We ran r²SCAN+rVV10 on ZnInGaTe2Se2 [P1] (at 300 K) and found that its median mean free path of heat-carrying phonons is 95 nm, its median speed of heat-carrying phonons is 1.9 km s⁻¹ and its median relaxation time of heat-carrying phonons is 48 ps.
We ran r2SCAN on orthorhombic WO₃ [P2₁2₁2₁, No. 19] (T/K = 600) and found that its median mean free path of heat-carrying phonons is 7.0 nm, its median speed of heat-carrying phonons is 2.8 km s⁻¹ and its median relaxation time of heat-carrying phonons is 2.1 ps.
We ran r²SCAN+U on SrMn(PO4)2 [P-3] (at 600 K) and found that its median mean free path of heat-carrying phonons is 1.1 nm, its median speed of heat-carrying phonons is 2.7 km s⁻¹ and its median relaxation time of heat-carrying phonons is 0.44 ps.
We ran r2SCAN on monoclinic La₂MgTiO₆ [P2₁/c, No. 14] (T/K = 600) and found that its median mean free path of heat-carrying phonons is 27 nm, its median speed of heat-carrying phonons is 3.3 km s⁻¹ and its median relaxation time of heat-carrying phonons is 6.8 ps.